Calculated properties

Calculations on PtHfS3Te [P3m1, trigonal] (+4.5% uniaxial strain along [0001]) with HSE12s (remark: doubtful: the result may have an error that comes from the set-up or the analysis) yield a R at 589 nm of 43.76 %, a refractive index at 589 nm of 4.378 and a k (589 nm) of 1.488. Calculations on PbGe2Si5 [Pmm2, orthorhombic] (at 4 GPa) with r2SCAN+rVV10 yield a R at 589 nm of 42.67 %, a refractive index at 193 nm of 0.970 and a k (193 nm) of 2.760. Calculations on the tungsten silicide W2Si [P-31m, trigonal] with r2SCAN yield a R at 589 nm of 49.51 %, a refractive index at 589 nm of 4.482, a refractive index at 193 nm of 1.610 and a k (193 nm) of 2.650. Calculations on the Cr-Rh-Ni compound CrRhNi2 [F222, orthorhombic] (+2.4% biaxial strain in the (001) plane) with r2SCAN (remark: doubtful) yield a R at 589 nm of 63.23 %, a refractive index at 589 nm of 2.964, a k (589 nm) of 4.065, a refractive index at 193 nm of 0.840 and a k (193 nm) of 2.116. With HSE06, we obtain for ordered GaP0.75As0.25 [I-42m, tetragonal] (on the lattice of Ga4P3Sb) (remark: doubtful: the k-mesh, or the interpolation on it, may be too coarse) a R at 589 nm of 30.20 %, a refractive index at 589 nm of 3.438 and a k (589 nm) of 0.073. With PBEsol, we obtain for the Cr-Rh-Pb compound CrRh2Pb [I4/mmm, tetragonal] (+2% biaxial strain in the (001) plane, other dimensions held) a R at 589 nm of 63.86 %, a refractive index at 589 nm of 3.358, a k (589 nm) of 4.263, a refractive index at 193 nm of 1.676 and a k (193 nm) of 2.102. Calculations on the Au-Sn compound Au5Sn [R32, rhombohedral] (+1.5% shear strain between [0001] and [1-100]) with MS-PBEl yield a R at 589 nm of 68.92 %, a refractive index at 589 nm of 1.790, a k (589 nm) of 3.905, a refractive index at 193 nm of 1.615 and a k (193 nm) of 1.736. Calculations on Pb2SnZnS4 [P4/mmm] with SOGGA yield a R at 589 nm of 52.54 %, a refractive index at 589 nm of 4.977, a k (589 nm) of 2.494, a refractive index at 193 nm of 1.149 and a k (193 nm) of 1.831. With SCAN+rVV10, we obtain for the Hf-Ir-Au-Al compound Hf3IrAu2Al3 [P-62m, hexagonal] (at 12 GPa) a R at 589 nm of 50.47 %, a refractive index at 589 nm of 3.350, a k (589 nm) of 2.852, a refractive index at 193 nm of 1.944 and a k (193 nm) of 2.049. With PBEsol, we obtain for In6P3AsSb2 [P3m1] a R at 589 nm of 39.68 %, a refractive index at 589 nm of 3.884, a k (589 nm) of 1.379, a refractive index at 193 nm of 0.889 and a k (193 nm) of 2.246. Calculations on the Ir-Rh-In compound IrRh6In [P4/mmm, tetragonal] (-1.5% uniaxial strain along [001]) with r2SCAN yield a R at 589 nm of 77.08 %, a refractive index at 589 nm of 2.499, a k (589 nm) of 5.600, a refractive index at 193 nm of 0.963 and a k (193 nm) of 1.925. With r2SCAN, we obtain for ZrCoGe2 [P4/nmm] a R at 589 nm of 54.09 %, a refractive index at 589 nm of 2.896, a k (589 nm) of 3.171, a refractive index at 193 nm of 1.644 and a k (193 nm) of 2.340.